Computed values

Q: What does ωB97M-V//ωB97X-D3(BJ) give for the gas-phase dissociation SiCl2(NEt2)⁻ → SiCl2⁻ + NEt2 (remark: not checked against measurements)?
A: The ΔE_diss(0 K) is 3.41 eV.